Simulation summary

Calculations on the band of the wag of NH2 bonded to Hf and N (mixed with the bend of OH bonded to Hf and Si; one mode per cell) at the reacting site after the step O-HfCl3* + N2H4 → O-HfCl2(NHNH2)* + HCl (earlier: HfCl4 binds at O-H and loses Cl as HCl) on α-cristobalite SiO2(101) surface with 4.9 single silanol groups per nm² (in-plane cell area of 1.6 nm²) with DFT-PBEsol (remark: not checked against measurements; another conformer than in r2SCAN+rVV10; the product may have lower forms) yield an absolute IR intensity A per cell (E-field perpendicular to the surface) of 170 km/mol.